Computed values

2H-S2W, scheme: MBD-FI, parts: layers / HSE06+TS (on r2SCAN+rVV10's structures) / interlayer binding energy at the HSE06+TS level: 34.6 meV/Å²
Se4SnY2 [R-3m], scheme: MBD-FI, parts: layers / HSE06+TS (on r2SCAN+rVV10's structures) / interlayer binding energy at the HSE06+TS level: 26.5 meV/Å²